Simulation summary

Within rev-vdW-DF2, Au at the Pd position (Au_Pd) in RhPdBaGe₂ (I-4m2, No. 119) (on 1 of 5 sublattice sites) (remark: doubtful: it includes the strain energy of another functional's geometry) is found to have a ΔE_sub of 0.75 eV.

Within rigid-ion Morse (force field), the ilmenite-type magnesium metagermanate(10-11) surface (thickness t = 4.1 Å) is found to have a surface energy γ of 1.36 J/m².